Simulation summary

Task: estimate the Boltzmann equation in r2SCAN result for monoclinic NaVO2(SeO4)·H2O (space group P21/c).
Answer: mode-averaged phonon linewidth normalized by frequency at room temperature with the r2SCAN meta-GGA 10.7 %